First-principles data

Mo(Ti) Σ3 (111)/[1-10] symmetric tilt grain boundary, bcc Mo host with Ti at the boundary, areal solute density 1/0.69 nm⁻²
functional: DFT-PBEsol
remark: the same calculation in r2SCAN missed its lab check
minimum segregation energy over all sites, relative to a substitutional site in bulk Mo (negative if bound): 0.18 eV